scalar-relativistic PBE0 gives an isolated system of one neutral cobalt atom and one neutral tin atom (lowest-lying state found, measured from the free-atom dissociation limit) (remark: not checked against measurements) an interaction energy at a separation of 0.7 Å of 627.6 eV, an interaction energy at a separation of 0.8 Å of 383.6 eV, an interaction energy at a separation of 0.9 Å of 243.5 eV, an interaction energy at a separation of 1 Å of 155.8 eV, an interaction energy at a separation of 1.1 Å of 99.24 eV and an interaction energy at a separation of 1.2 Å of 63.33 eV.
scalar-relativistic r²SCAN gives an isolated system of one neutral aluminum atom and one neutral antimony atom (lowest-lying state found, measured from the free-atom dissociation limit) (remark: not checked against measurements) an interaction energy at a separation of 2 Å of 0.177 eV, an interaction energy at a separation of 2.2 Å of -1.308 eV and an interaction energy at a separation of 2.4 Å of -1.869 eV.
scalar-relativistic r²SCAN predicts that an isolated pair of neutral P and Sb atoms (lowest electronic state found, relative to the separate atoms) (remark: not checked against measurements) has an interaction energy at a separation of 0.25 Å of 8124.8 eV, an interaction energy at a separation of 0.3 Å of 5422.9 eV, an interaction energy at a separation of 0.35 Å of 3745.2 eV, an interaction energy at a separation of 0.45 Å of 1904.8 eV, an interaction energy at a separation of 0.5 Å of 1416.3 eV and an interaction energy at a separation of 0.6 Å of 839.2 eV.
scalar-relativistic Hartree-Fock gives an isolated system of one neutral ruthenium atom and one neutral gold atom (lowest-lying state found, measured from the free-atom dissociation limit) (remark: not checked against measurements) an interaction energy at a separation of 0.9 Å of 431.7 eV, an interaction energy at a separation of 1 Å of 264.1 eV, an interaction energy at a separation of 1.1 Å of 165.5 eV, an interaction energy at a separation of 1.2 Å of 106.2 eV, an interaction energy at a separation of 1.3 Å of 69.94 eV and an interaction energy at a separation of 1.4 Å of 46.61 eV.
scalar-relativistic Hartree-Fock predicts that an isolated Ti⁰–Ti⁰ atom pair (lowest-lying state found, measured from the free-atom dissociation limit) (remark: not checked against measurements) has an interaction energy at a separation of 0.5 Å of 948.2 eV, an interaction energy at a separation of 0.6 Å of 544.8 eV, an interaction energy at a separation of 0.7 Å of 300.6 eV, an interaction energy at a separation of 0.8 Å of 177.3 eV, an interaction energy at a separation of 0.9 Å of 114.0 eV and an interaction energy at a separation of 1 Å of 72.68 eV.
scalar-relativistic MP2 predicts that an isolated system of one neutral argon atom and one neutral platinum atom (lowest-lying state found, measured from the free-atom dissociation limit) (remark: not checked against measurements; lacks spin-orbit coupling, which matters here) has an interaction energy at a separation of 1 Å of 140.6 eV, an interaction energy at a separation of 1.1 Å of 88.20 eV, an interaction energy at a separation of 1.2 Å of 55.92 eV, an interaction energy at a separation of 1.3 Å of 35.41 eV, an interaction energy at a separation of 1.4 Å of 22.13 eV and an interaction energy at a separation of 1.5 Å of 13.52 eV.
scalar-relativistic MP2 predicts that an isolated system of one neutral chromium atom and one neutral cobalt atom (lowest-lying state found, measured from the free-atom dissociation limit) (remark: not checked against measurements) has an interaction energy at a separation of 0.25 Å of 7144.8 eV, an interaction energy at a separation of 0.3 Å of 4582.0 eV, an interaction energy at a separation of 0.35 Å of 3104.0 eV, an interaction energy at a separation of 0.4 Å of 2199.8 eV, an interaction energy at a separation of 0.45 Å of 1571.0 eV and an interaction energy at a separation of 0.5 Å of 1092.3 eV.
scalar-relativistic r²SCAN predicts that an isolated pair of neutral Pd and La atoms (lowest electronic state found, relative to the separate atoms) (remark: not checked against measurements; r2SCAN's free La atom has a configuration that isn't the lowest in CCSD(T)) has an interaction energy at a separation of 1.1 Å of 158.9 eV, an interaction energy at a separation of 1.2 Å of 96.93 eV, an interaction energy at a separation of 1.3 Å of 58.98 eV, an interaction energy at a separation of 1.4 Å of 35.37 eV, an interaction energy at a separation of 1.5 Å of 20.46 eV and an interaction energy at a separation of 1.6 Å of 10.98 eV.